Computed values

Q: What does ωB97M-V/SMD//B3LYP-D4 give for the cleavage of the Si-N bond in Si(OH)3-N(SiH3)2 (Si3N4 cluster model) by aqueous HF in the presence of acetic acid (3 further explicit waters, etchant at 1 mol/L, its parts already together, an alternative to the lowest path found, associative path) (remark: this method missed its lab check; ωB97M-V's Si-N barriers are far below those from measured etch rates)?
A: The ΔG‡(25 °C, largest rise from reactants or any earlier minimum) is 64.0 kJ mol⁻¹.

Q: What does HSE06-D3(BJ) on r2SCAN+rVV10 geometries give for a bilayer van der Waals heterostructure of CdBr2 on InSe in the antiparallel AbbA CbA configuration (sites lettered from the bottom, anions in capitals, strained to a common lattice) (remark: not checked against measurements)?
A: The electrostatic potential of the top vacuum region relative to the bottom one is 72.7 mV.

Task: estimate the rev-vdW-DF2 result for Ta(NtBu)(NEt2)3 adsorbed on bare Co(0001) (coverage 0.68 per nm², intact) (remark: the same calculation in r2SCAN+rVV10 missed its lab check; partly dissociated, with a bond stretched by over 18%).
Answer: adsorption energy, defined as E(adsorbate/surface) − E(surface) − E(free adsorbate) -1.56 eV

Q: What does HSE06 ΔSCF on r2SCAN geometries give for an O atom (neighbours Ga at 2.00 Å (which has 5 O), In at 2.06 Å (4 O), In at 2.27 Å (5 O), In at 2.31 Å (3 O); 2.82 Å from the defect) at an O vacancy holding one H (charge -1; as H on metal; the missing O was bonded to 4 In; nearest metals In at 1.9 Å, In at 2.4 Å, In at 2.7 Å, In at 2.9 Å and In at 3.5 Å) in amorphous indium gallium zinc oxide with an atomic ratio of In:Ga:Zn = 2:1:1 (remark: not checked against measurements; a learned potential made the glass; it may ionize in a larger cell; metals trap two of the electrons, and in HSE06 such forms are almost never as stable as charge +1; without the cell's charged background, about 0.2 eV higher per unit of positive charge)?
A: The O 1s XPS binding energy shift vs. the mean over O atoms in the defect-free film is 0.30 eV.

Task: estimate the r2SCAN with HSE06 band edges result for an interstitial tungsten atom in zinc-blende GaP in F-43m (in the growth that favours it most, with chemical potentials relative to the elements of 0 eV for W) (remark: a lower state may be missing; not checked against measurements).
Answer: formation energy in the +2 charge state with the Fermi level at the valence band maximum 3.42 eV, formation energy in the +1 charge state with the Fermi level at the valence band maximum 3.94 eV, formation energy in the 0 charge state with the Fermi level at the valence band maximum 4.98 eV, formation energy in the -2 charge state with the Fermi level at the valence band maximum 10.37 eV and ΔH_f (E_F = E_VBM + E_g/2) 4.98 eV

Task: estimate the scalar-relativistic MP2 result for an isolated pair of neutral Xe and Pb atoms (lowest electronic state found, classical scattering by the repulsive part of the potential, by centre-of-mass energy) (remark: not checked against measurements).
Answer: MTCS at 100 eV 6.50 Å², MTCS at 300 eV 4.15 Å², MTCS at 1000 eV 2.40 Å² and MTCS at 3000 eV 1.33 Å²

Q: What does GGA-PBEsol give for a 2-atom Pd cluster on bare β-Mo2N(001) (lowest flat-lying form)?
A: The d_min(Pd-Pd) in the cluster is 2.88 Å, the nearest-neighbor distance to a surface N atom is 2.15 Å, the net Bader charge of the cluster is -0.72 e, the total Hirshfeld spin moment of the cluster is 0.0 μB and the E_adh, frozen free-cluster reference (positive = bound) is 6.96 eV.

Task: estimate the LAK ΔSCF on r2SCAN geometries result for an O atom (neighbours Ga at 1.87 Å (which has 4 O), Ga at 1.91 Å (4 O), Zn at 2.03 Å (4 O), Zn at 2.24 Å (4 O); 2.66 Å from the defect) at an O vacancy holding one H (charge +1; as H on metal; the missing O was bonded to 2 Ga and 2 Zn; nearest metals Ga at 1.8 Å, Zn at 2.1 Å, Ga at 2.4 Å, Zn at 2.6 Å and Ga at 3.4 Å) in gallium zinc oxide (amorphous, 2 Ga per 1 Zn) (remark: not checked against measurements; a learned potential made the glass; without the cell's charged background, about 0.2 eV higher per unit of positive charge).
Answer: O 1s XPS binding energy shift vs. the mean over O atoms in the defect-free film 0.75 eV

Q: What does harmonic transition-state theory on r2SCAN+rVV10//rev-vdW-DF2 give for HCOOH* + F* → HCOO* + HF* over Mo(110) at an F precoverage of 10.7 per nm² (1.12 nm² cell) (remark: the same calculation in rev-vdW-DF2 missed its lab check on clean surfaces' barriers; an adsorbed state may be short-lived; the layer rearranges into a higher form than its reference, and a lower one may exist; the layer has a lower arrangement that the search missed)?
A: The log10 of the reverse rate constant in s⁻¹ at 300 °C, per site at unit coverages is 9.9.

Task: estimate the rev-vdW-DF2 result for BN(C(CH3)(NCH3))(CH3)* → Me-amd* + B* on Rh(111) (Me-amd: N,N'-dimethylacetamidinate) (remark: this method missed its lab check).
Answer: activation barrier relative to the adsorbed reactant 1.44 eV

Q: What does r2SCAN+rVV10//rev-vdW-DF2 give for Al(C2H5)2Cl adsorbed on Al-terminated γ-TiAl(110) (remark: the same calculation in rev-vdW-DF2 missed its lab check on binding energies; some starts fell apart, so it may be short-lived; the slab's lower magnetic state isn't used)?
A: The Gibbs free energy change on adsorption (harmonic) at 200 °C and 10 Pa is -0.25 eV, the Gibbs free energy change on adsorption (harmonic) at 300 °C and 10 Pa is 0.03 eV and the Gibbs free energy change on adsorption (harmonic) at 400 °C and 10 Pa is 0.32 eV.

Task: estimate the ωB97M-V//ωB97X-D3(BJ) result for the gas-phase dissociative electron attachment e⁻ + Zr(NEtMe)2 → Zr(NEtMe)⁻ + NEtMe (remark: not checked against measurements; a ground state's spin is unsure; spin-contaminated).
Answer: 0 K thermochemical threshold energy 3.34 eV